gas-phase reaction HfI(NMe2)3 → Hf(NMe2)3 + I by a collision-limit estimate on PBE0-D3(BJ) (remark: not checked against measurements) => log10 of an upper bound on the high-pressure rate constant in s⁻¹ (200 °C) -27.0, log10 of an upper bound on the high-pressure rate constant in s⁻¹ (300 °C) -19.3, log10 of an upper bound on the high-pressure rate constant in s⁻¹ (400 °C) -13.9
Si(100)-(2×1):H, one H per surface dimer atom, reaction Si-H* + SiH3(NiPr2) → Si-SiH3* + HNiPr2 (ligand exchange on a hydrogen-ended surface), in-plane supercell area 1.18 nm² by transition-state theory on r2SCAN+rVV10 (remark: not checked against measurements) => log10 of the rate constant of crossing the barrier in s⁻¹ (from the adsorbed state, 100 °C) -2.0, log10 of the rate constant of crossing the barrier in s⁻¹ (from the adsorbed state, 200 °C) 1.0, log10 of the rate constant of crossing the barrier in s⁻¹ (from the adsorbed state, 300 °C) 3.0, log10 of the rate constant of crossing the barrier in s⁻¹ (from the adsorbed state, 400 °C) 4.3
amorphous oxide of In and Zn in the atomic ratio 1:2, O atom (bonded to 3 In and 1 Zn; 2.63 Å from the defect) at interstitial H (charge +1; as a hydroxyl; nearest metals Zn at 2.5 Å, In at 2.5 Å, In at 2.7 Å, In at 2.7 Å and In at 2.8 Å) by r²SCAN (remark: not checked against measurements; a learned potential made the glass; without the cell's charged background, about 0.2 eV higher per unit of positive charge; with the core hole its sign may differ) => initial-state O 1s binding-energy shift (relative to its element's mean in the defect-free film) 0.65 eV, initial-state O 1s binding-energy shift (relative to the same atom without the defect) 0.26 eV
ordered Hf₀.₅Zr₀.₅O₂ [Pc], Zr-site Al, polar orthorhombic phase, Hf and Zr in alternate (001) planes, charge 0, spin 1/2, about C1 symmetry, nucleus: Zr with 7 O at 2.04 to 2.29 Å, 3.68 Å from the atom with the most spin by PBEsol on HSE06 geometries (remark: a lower, rearranged state exists) => quadrupole coupling eQVzz/h of ⁹¹Zr -19.1 MHz, net spin on the atom (in its Voronoi cell) 0.000 electrons
gas-phase dissociative attachment (e + Os(OH)₄ → OH + Os(OH)₃⁻) by r2SCAN-D4//ωB97X-D3(BJ) (remark: not checked against measurements; a ground state's spin is unsure) => thermochemical threshold energy at 0 K 2.29 eV
CO(ads) on bare monoclinic-phase ZrO₂(1̄11), molecular adsorbate, areal density 0.75 nm⁻² by RPA@PBEsol//r2SCAN+rVV10 (remark: not checked against measurements) => adsorption energy (negative if bound) -0.39 eV
N–Se pair (neutral atoms, isolated), lowest electronic state obtained, classical binary collision, repulsive part of the potential only, energy in the centre-of-mass frame by scalar-relativistic MP2 (remark: not checked against measurements; less sure, as one determinant describes the pair poorly) => momentum-transfer cross section (at 300 eV) 1.41 Å², momentum-transfer cross section (at 1000 eV) 0.648 Å², momentum-transfer cross section (at 3000 eV) 0.284 Å²
Ir(100) surface carrying 6.8 adsorbed hydrogen atoms per nm², with no termination before adsorption, 1.18 nm² slab cell by r2SCAN+rVV10 => number of broken back bonds in the cell 0.0
Ca–Co pair (neutral atoms, isolated), lowest-lying state found, measured from the free-atom dissociation limit by scalar-relativistic LDA (remark: not checked against measurements) => interaction energy (0.2 Å apart) 10110.3 eV, interaction energy (0.25 Å apart) 6251.1 eV, interaction energy (0.3 Å apart) 4009.7 eV, interaction energy (0.35 Å apart) 2683.5 eV, interaction energy (0.4 Å apart) 1876.4 eV, interaction energy (0.45 Å apart) 1365.0 eV
gaseous octafluorocyclobutane (C4F8), F atom (bonded to C; one of 8 alike), molecule in vacuo by r2SCAN on r2SCAN+rVV10 geometries => Bader charge of F (ground state) -0.65 e, Bader charge of F (with the core hole, counting its charge) 0.08 e
Pb-doped SiGe (F-43m, 7.3×10²⁰ cm⁻³, 3.12% of Ge sites substituted), periodically doped ordered alloy, neutral impurities, r2SCAN cell parameters from before doping, excluding SOC by TASK on r2SCAN geometries (remark: not checked against measurements) => band velocity relative to the undoped band's (corrected for the array's band folding, conduction band, at the level that one electron per dopant would reach) 1, spectral weight kept by the unfolded band (conduction band, at the level that one electron per dopant would reach) 94 %, share of the band on Pb (conduction band, at the level that one electron per dopant would reach) 2.4 %, share of the band on the replaced atom before doping (conduction band, at the level that one electron per dopant would reach) 1.6 %
amorphous Si3N4 with 4.3 NH2 and 4.3 NH per nm², reaction N-H* + HfCp(NMe2)3 → N-Hf(C5H5)(NMe2)2* + HNMe2 (HfCp(NMe2)3 = (cyclopentadienyl)tris(dimethylamido)hafnium) at a full inhibitor layer of CF3COOH (bound by CF3COOH + NH2* → C2O2F3* + NH3; 3.4 per nm²), less one molecule per cell,, 1.16 nm² cell by HSE06-D3(BJ)//r2SCAN+rVV10 (remark: not checked against measurements; its edge-sharing tetrahedra may be unusually reactive; one patch of a glass that a learned potential made; the slab has a lower form) => reaction energy (from the separated reactants to the adsorbed products) 0.67 eV, reaction energy (from the separated reactants to the separated products) 0.00 eV
CH₃NH* dissociation into CH₃* and NH* on Ru(101̄1) by harmonic transition-state theory on RPBE//rev-vdW-DF2 => log10 of the forward rate constant in s⁻¹ (200 °C) 0.1, log10 of the forward rate constant in s⁻¹ (300 °C) 2.5, log10 of the forward rate constant in s⁻¹ (400 °C) 4.1, log10 of the backward rate constant in s⁻¹ (300 °C, per site at unit coverages) -4.9
amorphous oxide of Ga and Zn in the atomic ratio 2:1, Zn atom (bonded to 4 O; 3.89 Å from the defect) at an O vacancy holding one H (charge -1; as H on metal; the missing O was bonded to 3 Ga; nearest metals Ga at 1.9 Å, Ga at 1.9 Å, Ga at 2.3 Å, Zn at 3.2 Å and Ga at 3.3 Å) by r²SCAN (remark: not checked against measurements; a learned potential made the glass; metals trap two of the electrons, and in HSE06 such forms are almost never as stable as charge +1; without the cell's charged background, about 0.2 eV higher per unit of positive charge; with the core hole its sign may differ) => initial-state Zn 1s binding-energy shift (relative to its element's mean in the defect-free film) 0.04 eV, initial-state Zn 1s binding-energy shift (relative to the same atom without the defect) 0.13 eV
amorphous In-Ga-Zn-O (In:Ga:Zn = 1:4:1), Zn atom (bonded to 5 O at 1.99 to 2.17 Å), defect-free, melt-quenched sample 1 by r²SCAN (remark: such values missed their lab check; a learned potential made the glass) => quadrupole coupling C_Q of ⁶⁷Zn 8.8 MHz, field-gradient asymmetry η 0.39
amorphous InGaZnO₄ quenched at 270 K/ps, O atom (neighbours Zn at 1.86 Å (which has 3 O), Ga at 1.92 Å (4 O), Zn at 2.14 Å (5 O), In at 2.27 Å (5 O); 3.47 Å from the defect) at an O vacancy (charge +2; the missing O was bonded to 1 In and 2 Zn; nearest metals Zn at 2.6 Å, Zn at 2.7 Å, In at 3.1 Å, Zn at 3.5 Å and Ga at 3.6 Å) by r2SCAN ΔSCF (remark: not checked against measurements; a learned potential made the glass; includes a lasting rearrangement of the glass; without the cell's charged background, about 0.2 eV higher per unit of positive charge) => core-level O 1s binding-energy shift (relative to its element's mean in the defect-free film) 1.02 eV